ordered Hf0.4Ti0.6C [R-3m, #166]
functional: r²SCAN
volume: 11.1 Å³/atom